DFT results

crystal; symmetry; method; result
monoclinic PdAuGa2; P2_1/m; DFT-r2SCAN; "4p-projected electron count per Ga site in the occupied bands 2.1; barycentre of the filled part of the Ga 4p band referenced to the Fermi energy -4.29 eV"
tetragonal Ta4Ir5Zn; P4/mmm; DFT-r2SCAN; "5d-projected electron count per Ta site in the occupied bands 3.9; barycentre of the filled part of the Ta 5d band referenced to the Fermi energy -3.07 eV; 5d-projected electron count per Ir site in the occupied bands 8.0; barycentre of the filled part of the Ir 5d band referenced to the Fermi energy -3.32 eV; 3d-projected electron count per Zn site in the occupied bands 10; barycentre of the filled part of the Zn 3d band referenced to the Fermi energy -7.14 eV"
rhombohedral NbZn3Ga3; R-3m; DFT-r2SCAN; "4p-projected electron count per Ga site in the occupied bands 2.4; barycentre of the filled part of the Ga 4p band referenced to the Fermi energy -4.24 eV"
cubic Mn2TiSn; Fm-3m; DFT-r2SCAN; "5p-projected electron count per Sn site in the occupied bands 3.5; barycentre of the filled part of the Sn 5p band referenced to the Fermi energy -3.58 eV"
As4Se2S3; C2/c; r2SCAN+rVV10; "4s-projected electron count per As site in the occupied bands 1.8; occupied As 4s band center relative to the valence band maximum -10.76 eV; 4p-projected electron count per As site in the occupied bands 2.8; 4p-projected electron count per Se site in the occupied bands 4.3; occupied Se 4p band center relative to the valence band maximum -2.88 eV; 3p-projected electron count per S site in the occupied bands 4.4"
monoclinic La2RhSn2; C2/m; DFT-r2SCAN; "5d-projected electron count per La site in the occupied bands 2.0; barycentre of the filled part of the La 5d band referenced to the Fermi energy -2.07 eV; 4f-projected electron count per La site in the occupied bands 0.2; barycentre of the filled part of the La 4f band referenced to the Fermi energy -1.39 eV; 4d-projected electron count per Rh site in the occupied bands 8.4; barycentre of the filled part of the Rh 4d band referenced to the Fermi energy -2.23 eV"
hexagonal BaRh2In; P6_3/mmc; DFT-r2SCAN; "5p-projected electron count per Ba site in the occupied bands 6.0; barycentre of the filled part of the Ba 5p band referenced to the Fermi energy -13.69 eV; 4d-projected electron count per Rh site in the occupied bands 8.5; barycentre of the filled part of the Rh 4d band referenced to the Fermi energy -2.07 eV; 5s-projected electron count per In site in the occupied bands 1.3; barycentre of the filled part of the In 5s band referenced to the Fermi energy -6.06 eV"
Ba3Pd2Zn3; Cmcm; DFT-r2SCAN; "5p-projected electron count per Ba site in the occupied bands 6.0; barycentre of the filled part of the Ba 5p band referenced to the Fermi energy -14.15 eV; 4d-projected electron count per Pd site in the occupied bands 9.7; barycentre of the filled part of the Pd 4d band referenced to the Fermi energy -2.96 eV; 3d-projected electron count per Zn site in the occupied bands 10; barycentre of the filled part of the Zn 3d band referenced to the Fermi energy -7.36 eV"
SnTe2; I-42d; r2SCAN+rVV10; "5s-projected electron count per Sn site in the occupied bands 1.4; occupied Sn 5s band center relative to the valence band maximum -8.09 eV; 5p-projected electron count per Sn site in the occupied bands 2.3; 5s-projected electron count per Te site in the occupied bands 1.8; occupied Te 5s band center relative to the valence band maximum -10.83 eV; 5p-projected electron count per Te site in the occupied bands 4.3"
Rb2Cd(SeO3)2; R-3m; DFT-r2SCAN; "4p-projected electron count per Rb site in the occupied bands 6.0; occupied Rb 4p band center relative to the valence band maximum -8.90 eV; 4d-projected electron count per Cd site in the occupied bands 10; occupied Cd 4d band center relative to the valence band maximum -6.13 eV; 4p-projected electron count per Se site in the occupied bands 2.2; occupied Se 4p band center relative to the valence band maximum -4.41 eV"
orthorhombic Hf2Cu2Ga3; Cmcm; DFT-r2SCAN; "5d-projected electron count per Hf site in the occupied bands 3.1; barycentre of the filled part of the Hf 5d band referenced to the Fermi energy -2.22 eV; 3d-projected electron count per Cu site in the occupied bands 9.7; barycentre of the filled part of the Cu 3d band referenced to the Fermi energy -3.50 eV; 4s-projected electron count per Ga site in the occupied bands 1.1; barycentre of the filled part of the Ga 4s band referenced to the Fermi energy -7.16 eV"
Pd6BP; P-31c; DFT-r2SCAN; "4d-projected electron count per Pd site in the occupied bands 9.2; barycentre of the filled part of the Pd 4d band referenced to the Fermi energy -3.07 eV; 2p-projected electron count per B site in the occupied bands 2.3; barycentre of the filled part of the B 2p band referenced to the Fermi energy -4.85 eV; 3p-projected electron count per P site in the occupied bands 3.3; barycentre of the filled part of the P 3p band referenced to the Fermi energy -5.30 eV"
triclinic Ca2AlTiSi2O9F; P-1; DFT-r2SCAN; "2p-projected electron count per O site in the occupied bands 5.2; occupied O 2p band center relative to the valence band maximum -2.22 eV; 2p-projected electron count per F site in the occupied bands 5.7; occupied F 2p band center relative to the valence band maximum -5.18 eV"
CuZn2AsO6; C2/c; DFT-r2SCAN; "4p-projected electron count per As site in the occupied bands 1.1; occupied As 4p band center relative to the valence band maximum -6.14 eV; 2p-projected electron count per O site in the occupied bands 5.1; occupied O 2p band center relative to the valence band maximum -3.42 eV"
Nd2HfS5; Pnma; DFT-r2SCAN; "5d-projected electron count per Nd site in the occupied bands 1.8; 5d-projected electron count per Hf site in the occupied bands 2.5; 3p-projected electron count per S site in the occupied bands 4.7; occupied S 3p band center relative to the valence band maximum -2.52 eV"
La3Rh6Sb2; Im-3m; DFT-r2SCAN; "5s-projected electron count per Sb site in the occupied bands 1.5; barycentre of the filled part of the Sb 5s band referenced to the Fermi energy -9.84 eV; 5p-projected electron count per Sb site in the occupied bands 3.3; barycentre of the filled part of the Sb 5p band referenced to the Fermi energy -3.50 eV"